Simulation summary

When AlCl3 adsorbate on α-quartz SiO2(0001) with 9.7 F atoms nm⁻² (molecular adsorption, coverage 0.70 nm⁻²) is calculated with rev-vdW-DF2//r2SCAN+rVV10 (remark: not checked against measurements; counts from the monomer, though the vapour can be largely dimers), the E$_{ad}$ (negative values indicate attraction to the surface) is -0.51 eV. When the reaction WF6 → WF6* (between the inhibitors) at a full inhibitor layer of aniline (bound by aniline → C6H6N* + ½ H2; 4.5 per nm²), less one molecule per cell, on clean TiN (100) facet (simulation cell cross-section 1.78 nm²) is calculated with optB88-vdW//r2SCAN+rVV10 (remark: not checked against measurements; the adsorbed precursor is ionized, so this holds only at about one per cell; the top may be a constrained point on the way into the layer), the surface reaction barrier starting from the adsorbed state is 0.22 eV. We ran r²SCAN on Rh on Hf's site in monoclinic HfO2 [P21/c] (net spin 0 μB at charge -3 and 1 μB at charge -4, in a metastable form at charge -3) (remark: one charge is never the lowest (negative U); this method missed its lab check) and found that its (3−/4−) thermodynamic transition level above the valence band edge is 3.86 eV and its (3−/4−) thermodynamic transition level below the conduction band edge is 0.72 eV. When tetragonal P42/nmc HfO$_2$ with Lu and Nb substituting 12.5% and 12.5% of the cations, respectively (fully relaxed Hf$_{24}$Lu$_4$Nb$_4$O$_{64}$ supercell, one special quasi-random structure) is calculated with HSE06 on r2SCAN+rVV10 geometries (remark: not checked against measurements), the highest occupied level relative to that of the polar Pca2_1 phase, aligned at the anions is -0.10 eV and the conduction-band offset relative to the polar Pca21 phase (anion-aligned) is 0.11 eV. We ran ωB97X-D3(BJ) on gaseous Al(vinyl)3 (name: trivinylaluminium) and found that its zero-point vibrational energy is 3.455 eV. We ran r2SCAN + SOC on D022 Ni$_3$V (remark: not checked against measurements) and found that its ballistic-limit conductance per cross-sectional area, current crossing the (001) plane is 0.634 ×10¹⁵ S/m², its ballistic-limit conductance per cross-sectional area, current crossing the (100) plane is 0.588 ×10¹⁵ S/m², its ballistic-limit conductance per cross-sectional area, current crossing the (110) plane is 0.626 ×10¹⁵ S/m², its ballistic-limit conductance per cross-sectional area, current crossing the (101) plane is 0.598 ×10¹⁵ S/m², its ballistic-limit conductance per cross-sectional area, current crossing the (111) plane is 0.631 ×10¹⁵ S/m² and its ballistic conductance per area, mean over all planes is 0.622 ×10¹⁵ S/m². We ran transition-state theory on r2SCAN+rVV10 on (cyclopentadienyl)trimethoxohafnium adsorbed on a full inhibitor layer of butanethiol (bound by BuSH → C4H9* + S* + ½ H2; 2.7 per nm²) on bare W(110) (1.48 nm² cell, gas at 10 Pa) (remark: not checked against measurements; with estimated vibrations) and found that its log10 θ$_{mol}$,eq (fractional, non-reactive) at 250 °C is -6.7. When the Σ9 (221)[1-10] symmetric tilt grain boundary in CsCl-type NiAl (T = 0 K, tension ⊥ GB, fixed transverse cell, 56-site bicrystal, min. width 4.0 Å, GB–GB distance 14 Å, E$_{cut}$ = 450 eV) is calculated with r²SCAN (remark: a lower structure of the boundary may exist), the mean lateral stress (at the highest normal stress, tension positive) is 14.4 GPa and the shear stress on the boundary plane (at the highest normal stress) is 0.0 GPa.